Relaxed structures from a DFT study of these cases:
- solid Ti(C15H27N2)(C7H7) (C15H27N2 has SMILES CC(C)(C)c1nc(C(C)(C)C)c(C(C)(C)C)[n-]1, C7H7 has SMILES C1=CC=C[CH-]C=C1); molecular crystal, hypothetical packing copied from the Zr analogue
- gaseous Ti(C15H27N2)(C7H7) (C15H27N2 has SMILES CC(C)(C)c1nc(C(C)(C)C)c(C(C)(C)C)[n-]1, C7H7 has SMILES C1=CC=C[CH-]C=C1); hypothetical packing copied from the Zr analogue

They can include metastable forms, forms that only their symmetry keeps from distorting, and reference structures, such as a clean host or a free molecule. Many lattices were held, and may come from another functional.

A free molecule (22 C, 34 H, 2 N and 1 Ti atoms), relaxed in rev-vdW-DF2:
59
pbc="F F F"
H -2.625 -0.507 -2.828
H -2.216 -1.814 -3.974
H -1.081 -0.458 -3.708
H -3.017 -2.313 -1.053
H -1.689 -3.401 -0.578
H -2.503 -3.616 -2.155
H -0.381 -3.466 -3.46
H 0.509 -3.371 -1.913
H 0.767 -2.128 -3.172
H 1.61 1.701 -2.804
H 2.113 3.283 -2.138
H 0.411 2.745 -2.018
H 1.798 2.546 1.463
H 0.728 3.42 0.345
H 2.489 3.644 0.248
H 3.337 0.448 -1.423
H 3.62 0.903 0.276
H 3.914 2.086 -1.017
H 0.221 -2.519 2.333
H -0.172 -1.04 3.24
H 1.255 -2.005 3.7
H 2.573 -0.021 3.625
H 2.867 0.921 2.156
H 1.296 1.047 2.996
H 3.295 -2.072 2.336
H 3.406 -1.219 0.773
H 2.33 -2.631 0.94
H -1.592 3.437 -0.204
H -0.804 2.983 1.983
H -2.987 2.108 -1.567
H -1.237 1.105 3.347
H -4.011 0.036 -1.059
H -2.565 -0.795 2.855
H -3.796 -1.263 0.906
N 0.045 0.203 -1.421
N -0.098 -1.422 0.16
C -1.803 -1.126 -3.219
C -2.147 -2.871 -1.426
C 0.014 -2.777 -2.697
C 1.458 2.411 -1.98
C 1.694 2.903 0.433
C 3.252 1.268 -0.692
C 0.653 -1.652 2.848
C 2.102 0.357 2.704
C 2.72 -1.74 1.456
C -1.137 -1.933 -2.098
C 1.797 1.781 -0.615
C 1.552 -0.829 1.904
C -0.476 -1.016 -1.09
C -2.041 2.573 0.289
C -1.556 2.294 1.6
C -2.893 1.779 -0.53
C -1.818 1.158 2.425
C -3.488 0.518 -0.232
C -2.633 0.027 2.14
C -3.372 -0.259 0.958
C 0.879 0.573 -0.372
C 0.785 -0.456 0.634
Ti -1.352 0.463 0.369

A free molecule (22 C, 34 H, 2 N and 1 Ti atoms, net moment 2 μB), relaxed in rev-vdW-DF2:
59
pbc="F F F"
H -2.588 -0.465 -2.789
H -2.265 -1.773 -3.962
H -1.08 -0.452 -3.73
H -2.953 -2.26 -0.994
H -1.649 -3.409 -0.606
H -2.553 -3.565 -2.142
H -0.463 -3.49 -3.527
H 0.493 -3.425 -2.018
H 0.734 -2.187 -3.283
H 1.765 1.656 -2.824
H 2.209 3.253 -2.148
H 0.515 2.679 -2.093
H 1.752 2.515 1.445
H 0.649 3.305 0.295
H 2.39 3.664 0.248
H 3.494 0.498 -1.376
H 3.666 0.923 0.343
H 3.984 2.147 -0.905
H 0.28 -2.569 2.274
H -0.185 -1.076 3.123
H 1.233 -2.004 3.682
H 2.562 -0.039 3.621
H 2.873 0.916 2.163
H 1.278 1.004 2.962
H 3.337 -2.091 2.375
H 3.5 -1.236 0.818
H 2.431 -2.657 0.942
H -1.756 3.478 -0.22
H -1.016 3.144 2.012
H -3.214 2.127 -1.499
H -1.331 1.269 3.397
H -4.073 -0.009 -0.973
H -2.626 -0.687 2.971
H -3.877 -1.223 1.057
N 0.136 0.161 -1.473
N -0.021 -1.466 0.104
C -1.801 -1.105 -3.218
C -2.127 -2.848 -1.422
C -0.017 -2.815 -2.78
C 1.567 2.368 -2.011
C 1.65 2.864 0.412
C 3.337 1.297 -0.635
C 0.671 -1.683 2.79
C 2.107 0.332 2.689
C 2.792 -1.764 1.474
C -1.114 -1.939 -2.13
C 1.861 1.75 -0.63
C 1.6 -0.863 1.873
C -0.398 -1.047 -1.138
C -2.127 2.576 0.273
C -1.695 2.378 1.626
C -3.022 1.777 -0.479
C -1.868 1.259 2.444
C -3.512 0.49 -0.18
C -2.664 0.079 2.191
C -3.41 -0.234 1.059
C 0.967 0.52 -0.423
C 0.862 -0.503 0.581
Ti -1.292 0.453 0.363

The crystal (Ti(C15H27N2)(C7H7)), relaxed in rev-vdW-DF2 with the lattice free:
{"group": "P2_1/c", "cell": {"a": 9.069, "b": 25.082, "c": 9.907, "beta": 116.59}, "sites": [["C", "4e", 0.0183, 0.7007, 0.8591], ["C", "4e", 0.0355, 0.5821, 0.603], ["C", "4e", 0.0419, 0.5642, 0.7542], ["C", "4e", 0.0667, 0.2018, 0.8134], ["C", "4e", 0.1091, 0.7457, 0.4137], ["C", "4e", 0.1133, 0.5074, 0.7835], ["C", "4e", 0.114, 0.1958, 0.5836], ["C", "4e", 0.1336, 0.0609, 0.7579], ["C", "4e", 0.1361, 0.6541, 0.9307], ["C", "4e", 0.1448, 0.5995, 0.8903], ["C", "4e", 0.2643, 0.5904, 0.3469], ["C", "4e", 0.3142, 0.6109, 0.1317], ["C", "4e", 0.3273, 0.1202, 0.4105], ["C", "4e", 0.3536, 0.1754, 0.3933], ["C", "4e", 0.396, 0.0886, 0.5444], ["C", "4e", 0.4028, 0.5959, 0.297], ["C", "4e", 0.423, 0.6559, 0.7531], ["C", "4e", 0.4473, 0.7041, 0.837], ["C", "4e", 0.4539, 0.2127, 0.5055], ["C", "4e", 0.4764, 0.1392, 0.1071], ["C", "4e", 0.4913, 0.5422, 0.3172], ["C", "4e", 0.4933, 0.6046, 0.8058], ["H", "4e", 0.0015, 0.624, 0.5755], ["H", "4e", 0.0182, 0.713, 0.374], ["H", "4e", 0.0237, 0.7039, 0.6409], ["H", "4e", 0.0405, 0.0174, 0.1837], ["H", "4e", 0.0562, 0.0575, 0.9884], ["H", "4e", 0.0564, 0.1955, 0.4594], ["H", "4e", 0.1084, 0.0108, 0.3825], ["H", "4e", 0.1294, 0.0469, 0.6506], ["H", "4e", 0.1449, 0.2376, 0.8515], ["H", "4e", 0.1474, 0.1672, 0.8625], ["H", "4e", 0.156, 0.5758, 0.6037], ["H", "4e", 0.1688, 0.5623, 0.2733], ["H", "4e", 0.1762, 0.7443, 0.5374], ["H", "4e", 0.1862, 0.1588, 0.6236], ["H", "4e", 0.1978, 0.7391, 0.3675], ["H", "4e", 0.1982, 0.0994, 0.7856], ["H", "4e", 0.2005, 0.2297, 0.6241], ["H", "4e", 0.2052, 0.6293, 0.3417], ["H", "4e", 0.2075, 0.0323, 0.8472], ["H", "4e", 0.2429, 0.5073, 0.8032], ["H", "4e", 0.2571, 0.0983, 0.3057], ["H", "4e", 0.3041, 0.1897, 0.2771], ["H", "4e", 0.3163, 0.5753, 0.4638], ["H", "4e", 0.3278, 0.6576, 0.6361], ["H", "4e", 0.3636, 0.1391, 0.1227], ["H", "4e", 0.3696, 0.7376, 0.7742], ["H", "4e", 0.3752, 0.0457, 0.528], ["H", "4e", 0.4041, 0.5106, 0.2529], ["H", "4e", 0.4127, 0.0445, 0.2221], ["H", "4e", 0.4409, 0.1321, 0.9866], ["H", "4e", 0.4438, 0.572, 0.7244], ["H", "4e", 0.4494, 0.0313, 0.0624], ["H", "4e", 0.4668, 0.6789, 0.3626], ["H", "4e", 0.4706, 0.2489, 0.9621], ["N", "4e", 0.2473, 0.6602, 0.0823], ["N", "4e", 0.2608, 0.5739, 0.0185], ["Ti", "4e", 0.4054, 0.6377, 0.9649]]}
